Calculated properties

With r2SCANh, we obtain for monoclinic Tl6Mg5PdO16 (thallium magnesium palladium oxide) (P2/m) a net spin moment of 0.00 Bohr magnetons per atom. With r2SCAN+rVV10, we obtain for rhombohedral Bi2S3 (bismuth sulfide) (R-3m) a net spin moment of 0.00 Bohr magnetons per atom. Calculations on orthorhombic LiBe4N3 (lithium beryllium nitride) (Cmcm) with r2SCAN yield a net spin moment of 0.00 Bohr magnetons per atom. Calculations on Cu2RuWO6 (P1) with r2SCAN yield a net spin moment of 0.00 Bohr magnetons per atom. With PBEsol, we obtain for orthorhombic FeNi2Ge3 (iron nickel germanide) (Pnma) a net spin moment of 0.00 Bohr magnetons per atom. With r2SCAN, we obtain for tetragonal BaVC (barium vanadium carbide) (P4mm) (remark: the magnetic order is undecided) a net spin moment of 0.04 Bohr magnetons per atom. With r2SCAN, we obtain for monoclinic YMo4N5 (yttrium molybdenum nitride) (P2/c) a net spin moment of 0.00 Bohr magnetons per atom. With r2SCAN+U+rVV10, we obtain for monoclinic FeTaO4 (iron(III) tantalate) (P2/c) a net spin moment of 0.00 Bohr magnetons per atom. Calculations on triclinic ZrRuO4 (zirconium ruthenium oxide) (P-1) with r2SCAN yield a net spin moment of 0.01 Bohr magnetons per atom. Calculations on Sr3WTe5 (Pm) with r2SCAN yield a net spin moment of 0.00 Bohr magnetons per atom. With r2SCAN, we obtain for hexagonal MgBe2AlP3 (magnesium beryllium aluminum phosphide) (P63) a net spin moment of 0.00 Bohr magnetons per atom. Calculations on monoclinic RuBiO3F (Cc) with r2SCAN yield a net spin moment of 0.00 Bohr magnetons per atom. Calculations on chalcopyrite lithium gallium telluride (I-42d) with HSE06 yield a net spin moment of 0.00 Bohr magnetons per atom. With r2SCAN, we obtain for VMn5C3 (P2/m) (remark: the magnetic order is undecided) a net spin moment of 1.46 Bohr magnetons per atom. Calculations on orthorhombic intermetallic TaZn (Imma) with r2SCAN yield a net spin moment of 0.00 Bohr magnetons per atom. With r2SCAN, we obtain for orthorhombic Ca2Fe2TaN5 (calcium iron tantalum nitride) (Cmc21) a net spin moment of 0.00 Bohr magnetons per atom. With r2SCAN, we obtain for monoclinic BaAl2Ge (barium aluminum germanide) (C2/m) a net spin moment of 0.00 Bohr magnetons per atom. With r2SCAN, we obtain for SrP2Se6 (P1) a net spin moment of 0.00 Bohr magnetons per atom. Calculations on tetragonal HfTi2Mn2H2 (hafnium titanium manganese hydride) (I4/mmm) with r2SCAN yield a net spin moment of 0.49 Bohr magnetons per atom. With r2SCAN+rVV10, we obtain for tetragonal Gd2IrO5 (gadolinium iridium oxide) (P4/ncc) (remark: the magnetic order is undecided) a net spin moment of 1.44 Bohr magnetons per atom. With r2SCAN+rVV10, we obtain for triclinic CoGaSn2Sb3 (cobalt gallium tin antimonide) (P1) (remark: the magnetic order is undecided) a net spin moment of 0.02 Bohr magnetons per atom. With r2SCAN, we obtain for CaLaMgTaO6 (Pc) a net spin moment of 0.00 Bohr magnetons per atom. With r2SCAN+rVV10, we obtain for indium antimonide-IV (Cmcm) a net spin moment of 0.00 Bohr magnetons per atom. With r2SCAN+U+rVV10, we obtain for monoclinic Fe2O2(OH)2·H2O (P21) a net spin moment of 0.00 Bohr magnetons per atom.